Computed values

Within DFT-r2SCAN, monoclinic TaTi<sub>3</sub>P<sub>4</sub> (No. 5) (external pressure of 4 GPa) is found to have a unit-cell edge length a of 4.645 Å, a cell parameter along the b axis of 11.29 Å, a unit-cell parameter c of 4.644 Å, a theoretical density of 6.113 g/cm^3, an average nearest-neighbor distance of 2.476 Å and a min. P–1NN distance of 2.474 Å.